1. amorphous WO$_{3}$ surface (4.1 OH nm⁻²) representing the native oxide on W compared with the amorphous SiO$_{2}$ surface (4.1 OH nm⁻²), initial uptake of MoCl5 after the inhibitor (dimethylamino)trimethylsilane (100 Pa; a layer with a one-molecule gap in each cell wherever it stays), precursor at 10 Pa: transition-state theory on optB88-vdW//r2SCAN+rVV10 (no better than guessing on published processes) (remark: r2SCAN+rVV10 missed its lab check on sticking probabilities; first steps on ideal surfaces, not a film's selectivity; one patch of a glass that a learned potential made; the limits are for a further step that takes 1 s or no time; the slab has a lower form; this approach missed its lab check on selectivity; uptake on oxidised W is rough) lower-bound log₁₀ uptake-rate ratio, oxidised W/SiO$_{2}$, at 250 °C -2.5, upper limit of lg(R_W,ox/R_SiO$_{2}$) at T = 250 °C 5.6